First-principles data

We ran r²SCAN on trigonal Mg₃Cu₂Zn₂P₄ (P-3m1) and found that its density of states within about 0.4 eV of the Fermi energy is 0.049 states/eV per atom.